compound	space group	case	method	remark	²⁹Si isotropic hf coupling (Axx + Ayy + Azz)/3 [MHz]	anisotropic part b of the silicon-29 hyperfine interaction (where A∥ = a + 2b) [MHz]
zinc blende silicon carbide	-	vacancy on the Si sublattice (V_Si), 3C polytype, charge -1, spin 3/2, about Td symmetry, nucleus: Si with 4 C at 1.88 to 1.89 Å, 4.65 Å from the atom with the most spin, mean of 12 alike	r2SCAN on HSE06 geometries	the isotropic part lacks core polarization	-1.40	-0.32
diamond cubic silicon	Fd-3m	vacancy-H pair (V_Si–H_i), charge -1, spin 1, about C3v symmetry, nucleus: Si with 3 Si at 2.34 to 2.37 Å, with the most spin, mean of 3 alike	DD-PBE0 on HSE06 geometries	the ground state is unsure; the isotropic part lacks core polarization	-207	-17.2
beta-silicon nitride	P63/m	C-C pair (C_N–C_N), charge -1, spin 1/2, on the N site with 3 Si at a mean 1.73 Å and the N site with 3 Si at a mean 1.73 Å, about C3h symmetry, nucleus: Si with 4 N at 1.73 Å, 3.88 Å from the atom with the most spin, mean of 3 alike	DD-PBE0 on HSE06 geometries	this charge is never the stable one; the isotropic part lacks core polarization	1.05	0.17
zinc blende Si0.5Ge0.5	-	H-O pair (H_i–O_i), an ordered alloy, charge 0, spin 1/2, about Cs symmetry, nucleus: Si with 4 Ge at 2.38 to 2.40 Å, 2.38 Å from the atom with the most spin	r2SCAN on HSE06 geometries	this charge is never the stable one; the isotropic part lacks core polarization	-30.4	-4.29
α-quartz silica	-	Re substitutional on Si (Re_Si), charge -1, spin 2, about C2 symmetry, nucleus: Si with 4 O at 1.57 to 1.63 Å, 3.31 Å from the atom with the most spin, mean of 2 alike	HSE06	the ground state is unsure; the isotropic part lacks core polarization	-7.99	-0.67
Si2N2O	Cmc21	P on Si's site, charge 0, spin 1/2, about C1 symmetry, nucleus: Si with 1 O at 1.62 Å and 3 N at 1.71 to 1.73 Å, 3.02 Å from the atom with the most spin	DD-PBE0 on HSE06 geometries	this charge is never the stable one; the isotropic part lacks core polarization	-28.6	-1.98